[optB88-vdW] Cs2SnPbI6 (P4/mmm): excess enthalpy over a mechanical mixture of Pm-3m CsSnI3 and Pm-3m CsPbI3 = 0.768 meV/atom